KVO2(SO4)·3H2O [P21] / r2SCAN shifted to the HSE06 gap / refractive index at 589 nm (at 4° from a) 1.64 / refractive index at 589 nm (along b) 1.68 / refractive index at 589 nm (nearly perpendicular to the ab plane) 1.77
TcHBrCl6 [P1] / r2SCAN+rVV10 / electron density of states mass 11 m_e / effective density of conduction states at 300 K 8.8e+20 per cm³ / distance to the next conduction band of its spin 0.04 eV / hole mass 19 m_e / hole density of states mass 13 m_e / effective density of valence states at 300 K 1.2e+21 per cm³